First-principles data

We ran DFT (PBEsol) on Gd3RbTl2S6 (C2/m) (remark: without LO-TO splitting) and found that its highest optical phonon frequency at Γ is 261 1/cm.
When BaMg2Pt (R3m) is calculated with r2SCAN meta-GGA, the phonon contribution to the basal-plane electrical resistivity at 300 K is 28.53 μΩ cm, the c-axis electron-phonon resistivity at 300 K is 60.85 μΩ cm, the λep is 0.511 and the electron mean free path at 300 K is 5.907 nm.
We ran optB88-vdW on PdInAgCu (P4mm) and found that its formation energy per atom is -0.1 eV/atom.
We ran r2SCAN meta-GGA on ordered Cd0.75Zn0.25Te (Pmm2) and found that its computed electronic band gap is 1.2 eV.